Calculated properties

reaction Ti(C6H6)2(g) + Si2H6(g) → TiSi2(s) + C6H6(g) + 3 C2H2(g) + 3 H2(g) by ωB97M-V with measured sublimation enthalpies and rev-vdW-DF2's formation energy of the solid (remark: this method missed its lab check) => heat of reaction at 298 K (ΔH) 3.51 eV
reaction Ru(hfac)2(CO)2(g) + SiH(CH3)3(g) → Ru(s) + SiH3OC(CF3)(CHC(CF3)(O))(g) + Hhfac(g) + 3/2 C2H4(g) + 2 CO(g), Hhfac: hexafluoroacetylacetone (enol), hfac: hexafluoroacetylacetonate by ωB97M(2) with measured sublimation enthalpies (remark: the same calculation in ωB97M-V missed its lab check) => heat of reaction at 298 K (ΔH) 4.06 eV
conversion of 2 PtF$_{6}$ and 4 SiH$_{3}$Cl gas molecules into one formula unit of solid Pt$_{2}$Si plus 3 SiF$_{4}$, 4 H$_{2}$ and 4 HCl in the gas phase by CCSD(T) with measured sublimation enthalpies and rev-vdW-DF2's formation energy of the solid => heat of reaction at 298 K (ΔH) -38.86 eV
the reaction WO2Cl2(g) + H2O(g) → W(s) + 3/2 O2(g) + 2 HCl(g) by ωB97M(2) with measured sublimation enthalpies (remark: the same calculation in ωB97M-V missed its lab check) => heat of reaction at 298 K (ΔH) 8.16 eV